clean Cu(110) surface, butanethiol adsorbed, 1.08 nm² cell, gas at 10 Pa
functional: transition-state theory on r2SCAN+rVV10
log10 of the equilibrium fractional coverage by the intact molecule, ignoring reactions (250 °C): -0.6

Ru(0001), with a quarter layer of O in hcp hollows (2×2), bis(ethylcyclopentadienyl)ruthenium adsorbed, 1.01 nm² cell, gas at 10 Pa
functional: transition-state theory on rev-vdW-DF2//r2SCAN+rVV10
remark: not checked against measurements; crowded by its periodic images
log10 of the equilibrium fractional coverage by the intact molecule, ignoring reactions (250 °C): -2.8

clean W(110) surface, bis(cyclopentadienyl)dimethylhafnium adsorbed on a full inhibitor layer of acetic acid (bound by AcOH → C2H3O2* + ½ H2; 7.4 per nm²), 1.48 nm² cell, gas at 10 Pa
functional: transition-state theory on r2SCAN+rVV10
remark: not checked against measurements; with estimated vibrations
log10 of the equilibrium fractional coverage by the intact molecule, ignoring reactions (250 °C): -10.0

OH-terminated amorphous Al2O3 (7.2 OH nm⁻²), bis(ethylcyclopentadienyl)ruthenium adsorbed on a full inhibitor layer of acetic acid (bound by AcOH + OH* → C2H3O2* + H2O; 5.4 per nm²), 1.11 nm² cell, gas at 10 Pa
functional: transition-state theory on r2SCAN+rVV10
remark: not checked against measurements; crowded by its periodic images; one patch of a glass that a learned potential made; the reference layer relaxed to a lower form; the slab has a lower form; with estimated vibrations
log10 of the equilibrium fractional coverage by the intact molecule, ignoring reactions (250 °C): -7.3

hydroxylated monoclinic ZrO2(-111), with 4.5 bridging OH per nm², bis(ethylcyclopentadienyl)ruthenium adsorbed on a full inhibitor layer of butanethiol (bound by BuSH + OH* → C4H9S* + H2O; 3.0 per nm²), less one molecule per cell,, 1.33 nm² cell, gas at 10 Pa
functional: transition-state theory on optB88-vdW//r2SCAN+rVV10
remark: not checked against measurements; with estimated vibrations
log10 of the equilibrium fractional coverage by the intact molecule, ignoring reactions (250 °C): -2.3

OH-terminated amorphous SiO2 (4.1 OH nm⁻²), dimethylbis(methylcyclopentadienyl)hafnium adsorbed on a full inhibitor layer of (dimethylamino)trimethylsilane (bound by SiMe3(NMe2) + H* → SiC3H9* + C2H7N; 2.8 per nm²), 1.45 nm² cell, gas at 10 Pa
functional: transition-state theory on rev-vdW-DF2//r2SCAN+rVV10
remark: not checked against measurements; one patch of a glass that a learned potential made; the slab has a lower form; with estimated vibrations
log10 of the equilibrium fractional coverage by the intact molecule, ignoring reactions (250 °C): -9.7

clean Mo(110) surface, MoOF4 adsorbed on a full inhibitor layer of aniline (bound by aniline → C6H6N* + ½ H2; 2.6 per nm²), less one molecule per cell,, 1.54 nm² cell, gas at 10 Pa
functional: transition-state theory on r2SCAN+rVV10
remark: not checked against measurements; with estimated vibrations
log10 of the equilibrium fractional coverage by the intact molecule, ignoring reactions (400 °C): 0.0

amorphous Si3N4, surface groups: 4.3 NH2/nm² + 4.3 NH/nm², tetrakis(tert-butoxo)hafnium adsorbed on a full inhibitor layer of acetylacetone (enol) (bound by Hacac + NH2* → C5H7O2* + NH3; 3.4 per nm²), less one molecule per cell,, 1.16 nm² cell, gas at 10 Pa
functional: transition-state theory on HSE06-D3(BJ)//r2SCAN+rVV10
remark: not checked against measurements; crowded by its periodic images; one patch of a glass that a learned potential made; the slab has a lower form; with estimated vibrations
log10 of the equilibrium fractional coverage by the intact molecule, ignoring reactions (250 °C): -7.2

OH-terminated amorphous HfO2 (6.7 OH nm⁻²), HfCl4 adsorbed on a full inhibitor layer of HCOOH (bound by HCOOH + OH* → CHO2* + H2O; 6.7 per nm²), less one molecule per cell,, 1.19 nm² cell, gas at 10 Pa
functional: transition-state theory on r2SCAN+rVV10
remark: not checked against measurements; one patch of a glass that a learned potential made; with estimated vibrations
log10 of the equilibrium fractional coverage by the intact molecule, ignoring reactions (250 °C): -1.5

pristine (100) surface of TiN, MoOCl4 adsorbed on a full inhibitor layer of pyridine (bound by pyridine → C5H4N* + ½ H2; 4.5 per nm²), less one molecule per cell,, 1.78 nm² cell, gas at 10 Pa
functional: transition-state theory on rev-vdW-DF2//r2SCAN+rVV10
remark: not checked against measurements; with estimated vibrations
log10 of the equilibrium fractional coverage by the intact molecule, ignoring reactions (400 °C): 0.0

Cu2O(100) with a bridging OH density of 5.6 nm⁻², as a model of the native oxide on Cu, bis(ethylcyclopentadienyl)ruthenium adsorbed on a full inhibitor layer of ethanol (bound by EtOH + OH* → C2H5O* + H2O; 5.6 per nm²), 1.43 nm² cell, gas at 10 Pa
functional: transition-state theory on rev-vdW-DF2//r2SCAN+rVV10
remark: not checked against measurements; with estimated vibrations
log10 of the equilibrium fractional coverage by the intact molecule, ignoring reactions (250 °C): -10.5

AlN(0001) with 3/4 ML NH2 and 1/4 ML NH3 on the top-layer Al atoms, (cyclopentadienyl)trimethoxohafnium adsorbed, 1.00 nm² cell, gas at 10 Pa
functional: transition-state theory on ωB97M-V//r2SCAN+rVV10
remark: not checked against measurements; the polar slab has an unscreened field
log10 of the equilibrium fractional coverage by the intact molecule, ignoring reactions (250 °C): -9.0